- Ga2B2AsSb3 in R3m: r²SCAN density 5.713 g/cm³, mean distance to the nearest neighbour 2.306 Å, lattice constant a 3.932 Å, lattice constant c 39.16 Å, mean distance from the B site to its 4 nearest neighbours 2.333 Å
- trigonal Rh$_3$P$_3$ICl$_5$ in P31m: r2SCAN+D3(BJ) density 4.659 g/cm³, mean distance to the nearest neighbour 2.266 Å, lattice constant a 6.041 Å, lattice constant c 7.960 Å, mean distance from Cl to its nearest neighbour 2.345 Å, mean distance from I to its nearest neighbour 2.387 Å
- trigonal HfZrC in P3m1: LDA formation energy -0.67 eV per atom
- trigonal Na$_2$PdC$_2$ in P$\bar{3}$m1, uniaxially strained by -3.6% along [0001]: HSE volume 17.9 Å³ per atom
- tetragonal ZrZnSn$_2$ in P4/mmm: GGA-PBEsol (remark: without LO-TO splitting) highest zone-center phonon 186 cm⁻¹
- NbOsAs in F-43m: MACE-MPA-0 (machine-learned potential) (remark: without LO-TO splitting) highest zone-center phonon 177 cm⁻¹
- hexagonal CdZn$_2$S$_3$ in P6$_3$mc: r²SCAN (remark: doubtful) lattice thermal conductivity along the c axis at 300 K 8.556 W/(m K)
- tetragonal InAs in P4$_2$/mnm: PET-OMAD-S (machine-learned potential) bulk modulus 49 GPa; vs experiment: InAs (zincblende, F-43m): bulk modulus 60 GPa
- cubic Y$_3$AlO in Pm$\bar{3}$m: optB86b-vdW density of states within about 0.2 eV of the Fermi level 0.575 states/eV per atom
- rhombohedral Ba$_2$AuO$_2$Cl in R$\bar{3}$m, +2% (11$\bar{2}$0) biaxial strain: GGA-PBEsol static dielectric constant 9.7
- monoclinic W$_3$MoS$_4$O$_4$ in Pm, uniaxially strained by -2% along [100]: rVV10 volume 15.0 Å³ per atom
- cubic CaMnCr$_4$Se$_8$ in F$\bar{4}$3m: GGA-PBEsol (remark: without LO-TO splitting) highest zone-center phonon 287 cm⁻¹